- ($\bar{1}$11) face of monoclinic-phase HfO$_2$ hydroxylated to 2.3 terminal and 2.3 bridging OH nm⁻² with 2.3 coadsorbed H$_2$O nm⁻², C atom (bonded to 3 H and O) of intact adsorbed MeOH, coverage 0.76 × 10¹⁴ cm⁻²: PBEsol ΔSCF on r2SCAN+rVV10 geometries (remark: not checked against measurements) binding-energy shift of the C 1s XPS peak relative to C attached to 3 H and one O in gaseous methyl alcohol -0.59 eV
- TMS-functionalized α-cristobalite SiO$_2$(101) with 2.4 O-TMS and 2.4 OH per nm², C atom (in C10H10Ni; bonded to H, 2 C and Ni; one of 8 alike) of reacted NiCp2 (turned into C11H13Ni (with CH3 from the slab, on Si)), coverage 0.61 × 10¹⁴ cm⁻²: HSE06 ΔSCF on r2SCAN+rVV10 geometries (remark: not checked against measurements; one of several forms of this termination; other products may be lower) ΔE$_B$(C 1s) relative to C bound to 4 H in CH$_4$(g) -1.90 eV